First-principles data

formula; case; theory; remark; result
4H-SiC; defect pair of O in an interstitial position and N in an interstitial position, 4H polytype, charge -1, Cs symmetry, local vibrational mode: the 3rd highest of 5; HSE06 at r2SCAN's lattice; may lie within the host's longitudinal optical band; harmonic frequency 1055 cm-1
adsorbate-free Mo(110); "surface Mo atom (bonded to 10 Mo, and to N of the adsorbate; 0.2 Å above the adsorbate-free surface's top heavy atom; one of 4 alike) beside the adsorbed product of the step Ta(NMe2)5 → Ta(NMe2)4* + NMe2*, coverage 0.89 per nm²"; r2SCAN+rVV10; the product may have lower forms; "lower end of the Mo–Mo bond-length range 2.71 Å; length of the longest molybdenum–molybdenum bond 3.21 Å; molybdenum–nitrogen bond distance to the adsorbate 2.31 Å"
hydroxyl-covered (0001) face of alpha-Al₂O₃ bearing 15.3 bridged OH groups per square nanometre; adsorbed product of the step O-H* + Ti(OiPr)4 → O-Ti(OiPr)3* + iPrOH, coverage 0.73 per nm²; r2SCAN on r2SCAN+rVV10 geometries; the product may have lower forms; ΔVL on adsorption with respect to the adsorbate-free substrate 0.27 eV
fcc iridium (111) junction with a 4-atomic-plane hcp ruthenium (0001) liner; listed from the bottom up, strained by up to 0.4%, close-packed rows parallel, the two leads aligned; PBEsol + spin-orbit coupling + Landauer transport; "the same calculation in r2SCAN missed its lab check on sharp joins of pure metals; an idealized interface"; "resistance–area product (RA) 0.425 fΩ m²; R̄ 43.7 %; area-normalised Landauer conductance, G/A 1.027 ×10¹⁵ S/m²"